Simulation summary

With r2SCAN+rVV10 with HSE06 band edges, we obtain for the cubic ZnSe(100)/spinel MgIn2S4(100) heterojunction an Ev(ZnSe) - Ev(MgIn2S4) of 0.733 eV and an Ec(ZnSe) - Ec(MgIn2S4) of 0.348 eV.
Calculations on the trigonal SrMg2Bi2(10-11)/trigonal BaMg2Bi2(10-11) heterojunction with r2SCAN+rVV10 with HSE06 band edges yield an Ev(SrMg2Bi2) - Ev(BaMg2Bi2) of 0.0107 eV and an Ec(SrMg2Bi2) - Ec(BaMg2Bi2) of 0.00501 eV.
With r2SCAN+rVV10 with HSE06 band edges, we obtain for the cubic MgSe(100)/orthorhombic SiS2(110) heterojunction an Ev(MgSe) - Ev(SiS2) of 2.16 eV and an Ec(MgSe) - Ec(SiS2) of 0.816 eV.
Calculations on I-42d AgGaS2(101) on Pm-3m SrZrO3(100) with r2SCAN+rVV10 with HSE06 band edges yield an Ev(AgGaS2) - Ev(SrZrO3) of 1.62 eV and an Ec(AgGaS2) - Ec(SrZrO3) of -0.954 eV.